First-principles data

the gas-phase dissociative ionization e⁻ + CF3CHO → CF3CO⁺ + H + 2 e⁻, parent molecule: trifluoroacetaldehyde by PBE0-D3(BJ)//ωB97X-D3(BJ) => thermodynamic energy threshold E_thr at 0 K 12.50 eV
gas-phase DEA reaction SnF3I + e⁻ → SnF2I + F⁻ by r2SCAN-D4//ωB97X-D3(BJ) (remark: not checked against measurements) => thermodynamic energy threshold E_thr at 0 K 1.17 eV
gas-phase ion-pair formation e⁻ + Hguan → (CH3)2NC(NH)NCH(CH3)2⁻ + iPr⁺ + e⁻, parent molecule: N,N'-diisopropyl-N'',N''-dimethylguanidine by ωB97M-V//ωB97X-D3(BJ) (remark: not checked against measurements) => thermodynamic energy threshold E_thr at 0 K 8.48 eV
HfI2⁺ + I + 2e⁻ channel in electron ionization of gaseous HfI3 by CCSD(T)//ωB97X-D3(BJ) (remark: not checked against measurements; includes a large, rough spin-orbit shift) => thermodynamic energy threshold E_thr at 0 K 10.90 eV
gas-phase dissociative ionization e⁻ + Ni(CO)2(thf) → Ni(CO)2 + THF⁺ + 2 e⁻, thf: tetrahydrofuran by B2GP-PLYP-D3(BJ)//ωB97X-D3(BJ) (remark: not checked against measurements) => thermodynamic energy threshold E_thr at 0 K 10.45 eV
GeI3⁺ + Cl + 2e⁻ channel in electron ionization of gaseous GeClI3 by CCSD(T)//ωB97X-D3(BJ) (remark: not checked against measurements) => thermodynamic energy threshold E_thr at 0 K 11.06 eV
gas-phase ion-pair formation e⁻ + GeMe3Br → GeMe3⁺ + Br⁻ + e⁻ by ωB97M-V//ωB97X-D3(BJ) (remark: not checked against measurements) => thermodynamic energy threshold E_thr at 0 K 6.82 eV
gas-phase ion-pair formation e⁻ + Ir(MeCp)(chd) → Ir(MeCp)⁻ + chd⁺ + e⁻, chd: 1,3-cyclohexadiene by ωB97M-V//ωB97X-D3(BJ) (remark: not checked against measurements) => thermodynamic energy threshold E_thr at 0 K 11.68 eV
gas-phase dissociative ionization e⁻ + Ir(Me-amd)(C2H4)2 → Ir(C2H4)2 + Me-amd⁺ (rearranged) + 2 e⁻, Me-amd: N,N'-dimethylacetamidinato by PBE0-D3(BJ)//ωB97X-D3(BJ) (remark: not checked against measurements) => thermodynamic energy threshold E_thr at 0 K 11.63 eV
Br-loss channel forming MoOBr3⁻ in DEA to gaseous MoOBr4 by PBE0-D3(BJ)//ωB97X-D3(BJ) (remark: not checked against measurements) => thermodynamic energy threshold E_thr at 0 K -1.74 eV
gas-phase dissociative attachment (e + Ti(NCO)4 → NCO⁻ + Ti(NCO)3) by B2GP-PLYP-D3(BJ)//ωB97X-D3(BJ) (remark: not checked against measurements) => thermodynamic energy threshold E_thr at 0 K 0.79 eV
gas-phase CF3⁺ formation via e⁻ + La(CF3)2 → La(CF3) + CF3⁺ + 2e⁻ by B2GP-PLYP-D3(BJ)//ωB97X-D3(BJ) (remark: not checked against measurements; the neutral has a lower form) => thermodynamic energy threshold E_thr at 0 K 12.41 eV
gas-phase ion-pair formation e⁻ + MgCl(OiPr) → MgCl⁻ + OiPr⁺ (rearranged) + e⁻ by r2SCAN-D4//ωB97X-D3(BJ) (remark: not checked against measurements) => thermodynamic energy threshold E_thr at 0 K 8.14 eV
gas-phase ion-pair formation e⁻ + GeH(NMe2) → Ge(NMe2)⁺ + H⁻ + e⁻ by B2GP-PLYP-D3(BJ)//ωB97X-D3(BJ) (remark: not checked against measurements) => thermodynamic energy threshold E_thr at 0 K 8.75 eV
gas-phase dissociative ionization e⁻ + SiCl3(NEtMe) → SiCl3⁺ + NEtMe + 2 e⁻ by r2SCAN-D4//ωB97X-D3(BJ) (remark: not checked against measurements) => thermodynamic energy threshold E_thr at 0 K 11.73 eV
the gas-phase ion-pair formation e⁻ + SnMe3Ph → SnMe3⁺ + Ph⁻ + e⁻ by B2GP-PLYP-D3(BJ)//ωB97X-D3(BJ) (remark: not checked against measurements) => thermodynamic energy threshold E_thr at 0 K 8.73 eV